## MgZnO2 in Cm, Cm order with 44% unlike pairs
rigid-ion Morse (force field) results
energy per atom referenced to the Cm-ordered phase with 56% unlike pairs: 0.488 meV per atom